## NbPd₈ (I4/mmm)
HSE06 results
density of electronic states g(E) within roughly 0.2 eV on either side of the Fermi level: 0.410 states/eV per atom

## Ti₂SnN, (112̄0)-oriented slab, thickness ≈ 8 Å, indices referred to the ordered cell, Ge substituted for the outermost Sn
HSE06 results
density of electronic states g(E) within roughly 0.2 eV on either side of the Fermi level: 0.331 states/eV per atom
spin polarization ratio near the Fermi energy: -0.64 %
maximum spin magnetic moment on a single atom: 0.442 μ_B

## (112̄0) BaCaAg₂Zn₂ surface (P3̄m1), 9.3 Å thick film
LDA results
density of electronic states g(E) within roughly 0.2 eV on either side of the Fermi level: 0.602 states/eV per atom

## NbRh₅, (100)-oriented slab, roughly 8 Å in thickness, outermost Nb sites occupied by Hf
HSE06 results
density of electronic states g(E) within roughly 0.2 eV on either side of the Fermi level: 0.903 states/eV per atom

## VWFe₂, (110)-oriented slab, roughly 8 Å in thickness, outermost Fe sites occupied by Ru
PBEsol results
density of electronic states g(E) within roughly 0.2 eV on either side of the Fermi level: 0.803 states/eV per atom

## (110) MoCu surface (P4/mmm), 3.6 Å thick film
MS1 results
density of electronic states g(E) within roughly 0.2 eV on either side of the Fermi level: 0.626 states/eV per atom

## YScSb2 (P-3m1)
HSE06 results
density of electronic states g(E) within roughly 0.2 eV on either side of the Fermi level: 0.123 states/eV per atom

## Sr4RhAg2, (110) film, about 13 Å thick (on the ordered crystal's own axes), with Ba for the outermost Sr
HSE06 results
density of electronic states g(E) within roughly 0.2 eV on either side of the Fermi level: 0.576 states/eV per atom

## Ta2WMo6, (100) film, about 12 Å thick (on the ordered crystal's own axes)
PBEsol results
density of electronic states g(E) within roughly 0.2 eV on either side of the Fermi level: 0.663 states/eV per atom

## IrB, (100)-oriented slab, roughly 8 Å in thickness, outermost Ir sites occupied by Co
HSE03 results
density of electronic states g(E) within roughly 0.2 eV on either side of the Fermi level: 0.343 states/eV per atom
spin polarization ratio near the Fermi energy: -9.33 %
maximum spin magnetic moment on a single atom: 1.538 μ_B

## (100) SrNbIr surface (P4/nmm), 4.5 Å thick film
r²SCAN+D3(BJ) results
density of electronic states g(E) within roughly 0.2 eV on either side of the Fermi level: 1.268 states/eV per atom

## (110) NbW₂Mo surface (F4̄3m), 4.5 Å thick film
HSE12 results
remark: doubtful
density of electronic states g(E) within roughly 0.2 eV on either side of the Fermi level: 0.528 states/eV per atom